{"compound": "KBa2Nb3O9", "space_group": "P-3m1, trigonal", "method": "r2SCAN, from the optical spectrum", "free-carrier plasma energy [eV]": 3.81}
{"compound": "Sr2Ga3Sn", "space_group": "Fmmm", "method": "r2SCAN, from the optical spectrum", "free-carrier plasma energy [eV]": 2.25}
{"compound": "Hf2Pt3", "space_group": "Cmcm, orthorhombic", "method": "r2SCAN+rVV10, from the optical spectrum", "free-carrier plasma energy [eV]": 4.30}
{"compound": "TiTa2Nb2", "space_group": "C2/m, monoclinic", "method": "r2SCAN, from the optical spectrum", "free-carrier plasma energy [eV]": 5.80}
{"compound": "Ca7LaN3", "space_group": "P3m1", "method": "r2SCAN, from the optical spectrum", "free-carrier plasma energy [eV]": 2.37}
{"compound": "Ti2In2N", "space_group": "R-3m, rhombohedral", "method": "r2SCAN, from the optical spectrum", "free-carrier plasma energy [eV]": 3.78}
{"compound": "TiTa2C3", "space_group": "Immm, orthorhombic", "method": "r2SCAN, from the optical spectrum", "free-carrier plasma energy [eV]": 6.77}
{"compound": "ordered Zr0.5Ti0.5Te2", "space_group": "P2/m, monoclinic", "method": "r2SCAN+rVV10, from the optical spectrum", "free-carrier plasma energy [eV]": 2.28}
{"compound": "LaPdCuSi2", "space_group": "I-4m2, tetragonal", "method": "r2SCAN, from the optical spectrum", "free-carrier plasma energy [eV]": 5.39}
{"compound": "Sc2TiIr5B2", "space_group": "P4/mbm, tetragonal", "method": "r2SCAN+rVV10, from the optical spectrum", "free-carrier plasma energy [eV]": 3.47}
{"compound": "Y2In2Se", "space_group": "R-3m, rhombohedral", "method": "r2SCAN, from the optical spectrum", "free-carrier plasma energy [eV]": 4.23}
{"compound": "ThFe2Al10", "space_group": "Cmcm", "method": "r2SCAN, from the optical spectrum", "free-carrier plasma energy [eV]": 2.07}